DFT results

Calculations on the (010) surface plane of tungsten nickel boride W2NiB2 in Immm, no. 71 (4.5 Å thick) with DFT-HSE06 (remark: doubtful) yield a calculated bandgap of 0.5 eV. With DFT-HSE06, we obtain for intermetallic Nb2V3Fe in P6_3/mmc, no. 194 a calculated bandgap of 0.0 eV. Calculations on the (100) surface plane of BaPdGeSi2 in I4mm, no. 107 (4.4 Å thick) with DFT-HSE06 yield a calculated bandgap of 0.0 eV. Calculations on potassium dichloroiodate (KICl2) in P6_3/mmc, no. 194 with DFT-HSE06 yield a calculated bandgap of 3.2 eV.